compound, case, functional, remark, initial-state contribution to the Zn 1s binding energy shift from the average over Zn atoms in the defect-free film [eV], initial-state ΔBE(Zn 1s) vs. the same atom without the defect [eV]
InGaZnO4 in the amorphous state, "Zn atom (bonded to 4 O; to 5 O without the defect; 2.16 Å from the defect) at an O vacancy holding one H (charge +1; as H on metal; the missing O was bonded to 1 Ga and 2 Zn; nearest metals Ga at 1.7 Å, Zn at 2.2 Å, Zn at 2.3 Å, Ga at 3.2 Å and Ga at 3.4 Å)", DFT (r2SCAN), "not checked against measurements; a learned potential made the glass; without the cell's charged background, about 0.2 eV higher per unit of positive charge; with the core hole its sign may differ", -0.10, 0.51